According to r2SCAN+rVV10, Fr5IBr4 (space group Immm) has a mean Bader charge (Fr) of 0.84 e, a mean Bader charge (I) of -0.81 e and a mean Bader charge (Br) of -0.85 e.
At the r2SCAN+rVV10 level, MgLa3Ba3Te8 (space group R-3m) shows a mean Bader charge (Ba) of 1.37 e, a mean Bader charge (La) of 1.71 e, a mean Bader charge (Mg) of 1.65 e and a mean Bader charge (Te) of -1.36 e.
At the r2SCAN+rVV10 level, ordered Ba0.5Ca0.5S (space group R-3m) shows a mean Bader charge (Ba) of 1.44 e, a mean Bader charge (Ca) of 1.54 e and a mean Bader charge (S) of -1.49 e.
According to r2SCAN+rVV10, AuSe2O5 (space group C2/c) has a mean Bader charge (Au) of 0.98 e, a mean Bader charge (Se) of 2.12 e and a mean Bader charge (O) of -1.04 e.
According to r²SCAN, Ga4PtIr3La2 (space group P-4m2) has a mean Bader charge (La) of 1.66 e, a mean Bader charge (Ir) of -1.34 e, a mean Bader charge (Pt) of -1.01 e and a mean Bader charge (Ga) of 0.43 e.
According to r²SCAN, ZnScSb2 (space group Cm) has a mean Bader charge (Sc) of 1.50 e, a mean Bader charge (Zn) of 0.09 e and a mean Bader charge (Sb) of -0.80 e.
At the r2SCAN+U+rVV10 level, Fe2RbBr6 (space group C2) shows a mean Bader charge (Rb) of 0.87 e, a mean Bader charge (Fe) of 1.30 e and a mean Bader charge (Br) of -0.58 e.
According to r²SCAN, In3YLa5 (space group P63/mcm) has a mean Bader charge (La) of 0.87 e, a mean Bader charge (Y) of 1.28 e and a mean Bader charge (In) of -1.88 e.